{"formula": "rutile GeO2", "sg": "P4_2/mnm", "observed": "band gap = 4.68 eV (rutile), density = 6.3 g/cm³ (tetragonal)", "xc": "HSE06", "theoretical minimum vertical gap between the valence and conduction bands [eV]": 3.82, "crystal density [g/cc]": 6.25, "energy above the convex hull of competing phases [meV/atom]": -457}
{"formula": "cubic ordered Mg0.25Zn0.75O", "sg": "Pm-3m", "xc": "AFQMC on the volume (with the RPA's size correction)", "volume from auxiliary-field quantum Monte Carlo [Å³ per atom]": 9.70, "AFQMC volume correction [%]": 0.8, "auxiliary-field QMC bulk modulus B [GPa]": 144}
{"formula": "Fe3O2F5", "sg": "P21/c", "xc": "the RPA on the spins' coupling (on r²SCAN+U's orbitals)", "RPA ferromagnetic stabilization energy [meV per magnetic atom]": -168}
{"formula": "Mn2CoGeN", "sg": "P4/mmm", "xc": "r2SCAN", "enthalpy of formation [eV atom⁻¹]": -0.23}
{"formula": "Y2NiBi4", "sg": "Pccm", "xc": "PET-MAD, harmonic, on a structure that the potential relaxed and DFT didn't", "MLIP-predicted lowest ω_opt(Γ) (< 0 if imaginary) [1/cm]": 27, "MLIP highest zone-center phonon frequency without the non-analytical correction [1/cm]": 169, "lowest phonon frequency at cell-doubling wavevectors from a machine-learning potential (negative if imaginary) [1/cm]": 17, "most negative phonon frequency (MLIP, 0 if no imaginary modes) [1/cm]": 0, "upper limit of the phonon spectrum predicted by an ML potential [1/cm]": 175, "average vibrational frequency calculated with a machine-learned force field [1/cm]": 93}
{"formula": "trigonal vanadium ruthenium germanide (VRu3Ge2)", "sg": "P-3m1", "xc": "r2SCAN", "crystal density [g/cc]": 10.23, "energy above the convex hull of competing phases [meV/atom]": 41, "energy of cohesion [eV atom⁻¹]": 5.55, "density of states at the Fermi level [per eV per atom]": 0.16}
{"formula": "Ti4C", "sg": "Pmn21", "xc": "r2SCAN", "cell volume per atom [Å³ per atom]": 14.9}
{"formula": "triclinic Y2ScZrO5N", "sg": "P1", "xc": "r2SCAN", "bulk modulus B0 [GPa]": 162}
{"formula": "hexagonal niobium carbide (NbC)", "sg": "P6_3/mmc", "case": "ISPIN = 1", "observed": "NbC (cubic face-centered, Fm-3m): formation enthalpy = -33.7 kcal/mol", "xc": "r2SCAN", "enthalpy of formation [eV atom⁻¹]": -0.62}
{"formula": "monoclinic bismuth cobalt tin oxide (Bi2CoSnO6)", "sg": "P2_1/c", "xc": "r²SCAN+U+rVV10", "theoretical minimum vertical gap between the valence and conduction bands [eV]": 3.12}
{"formula": "monoclinic lanthanum scandium hafnium oxide (LaScHfO5)", "sg": "C2/m", "xc": "r2SCAN", "enthalpy of formation [eV atom⁻¹]": -3.67}
{"formula": "CsRb2TlAt4", "sg": "R-3m", "case": "(01-18) surface", "xc": "r²SCAN+rVV10", "specific surface energy [J m-2]": 0.21}